{"formula": "CsPbNpTe₃", "sg": "P2₁/m, monoclinic", "xc": "r²SCAN+rVV10", "electron density-of-states effective mass [mₑ]": 0.77, "N_C (300 K) [cm^-3]": 1.7e+19, "E(next same-spin CB) − E(lowest CB) [eV]": 0.66, "ΔE from CBM to opposite-spin CBM [eV]": 0.03, "hole effective mass [mₑ]": 0.83, "hole density-of-states effective mass [mₑ]": 2.2}